Simulation summary

HISS gives ZnRh$_2$Ba$_2$ (space group R-3m) a V/N of 33.5 Å³/atom.
r2SCAN+rVV10 predicts that Hg$_3$Mg$_4$S$_6$Se (space group R3m) (at 1 GPa) has a V/N of 23.9 Å³/atom.
PET-OMat-S (machine-learned potential) gives InPSnS (space group R3m) a V/N of 27.2 Å³/atom.
mBEEF gives ordered Cd$_{0.25}$Mg$_{0.75}$O (space group R-3m) a V/N of 10.2 Å³/atom.